Computed values

TiPdNiGa [F-43m] by DFT-LDA => density of states within about 0.2 eV of the Fermi energy 0.820 states/eV per atom, average Fermi velocity 2.912 10⁵ m/s